Simulation summary

amorphous InGaZnO4 cooled from the melt at 270 K/ps, O atom (bonded to 1 In, 1 Ga and 1 Zn; 3.12 Å from the defect) at interstitial H (charge -1; as a hydroxyl; nearest metals Zn at 2.4 Å, Zn at 2.5 Å, Ga at 2.5 Å, Zn at 2.9 Å and Zn at 3.1 Å) by r2SCAN (remark: not checked against measurements; a learned potential made the glass; metals trap two of the electrons, and in HSE06 such forms are almost never as stable as charge +1; without the cell's charged background, about 0.2 eV higher per unit of positive charge; with the core hole its sign may differ) => initial-state O 1s binding-energy shift (relative to its element's mean in the defect-free film) -0.26 eV, initial-state O 1s binding-energy shift (relative to the same atom without the defect) 0.18 eV